First-principles data

Task: estimate the DFT (r2SCAN) result for iridarsenite (IrAs<sub>2</sub>) [P2<sub>1</sub>/c].
Answer: density 10.73 g/cm3, E<sub>hull</sub> (compound itself excluded from the hull) -115 meV per atom and cohesive energy E<sub>c</sub> 4.84 eV/atom
In experiments on IrAs2 (P21/c), the density is 10.86 g/cm³ (300 K).

Q: What does DFT (r2SCAN) give for trigonal LiEuBeF<sub>5</sub> [P3]?
A: The density is 5.01 g/cm3, the E<sub>hull</sub> (compound itself excluded from the hull) is 63 meV per atom and the cohesive energy E<sub>c</sub> is 5.10 eV/atom.